DFT results

With r²SCAN, we obtain for a Ga atom (bonded to 4 O; 3.03 Å from the defect) at an O vacancy holding two H (charge 0; as two H on metals; the missing O was bonded to 2 In and 1 Ga; nearest metals Ga at 1.8 Å, In at 2.3 Å, In at 2.4 Å, Ga at 3.2 Å and Ga at 3.4 Å) in low-density amorphous InGaZnO4 (5.24 g/cm³) (remark: not checked against measurements; a learned potential made the glass; with the core hole its sign may differ) an initial-state ΔBE(Ga 1s) vs. the Ga mean in the defect-free film of 0.14 eV and an initial-state contribution to the Ga 1s binding energy shift, referenced to the same atom with no defect present of 0.22 eV.